* ordered Pb$_3$Sn$_2$Se$_{1.5}$S$_{0.5}$Te$_3$ (C2, no. 5): MACE-MPA-0 (machine-learned potential) volume per atom 32 Å^3/atom